Simulation summary

r2SCAN gives BiScO3 (Pnma) a Vzz at the Bi nucleus of -12.8 ×10²¹ V/m², an asymmetry parameter of the electric field gradient at Bi of 0.72, a modulus of the bismuth nuclear quadrupole coupling e²Qq/h of 131 MHz, a highest pure quadrupole resonance frequency of bismuth of 20.9 MHz, a Vzz at the Sc nucleus of 0.70 ×10²¹ V/m² and an asymmetry parameter of the electric field gradient at Sc of 0.71.
r2SCAN gives CaMnFeP2 (I-4m2) a L* of 72, a redness (a*) of 3, a b* of 7 and a colour coordinate C* (CIELAB) of 8.
r2SCAN predicts that Cd2F8Si (C2/m) has a dNN(Si–F) of 1.68 Å and a dNN(Cd–F) of 2.23 Å.
r²SCAN+U+rVV10 predicts that Mn5SnBr12 (C2/m) has a mean atomic volume of 28.0 Å^3/atom.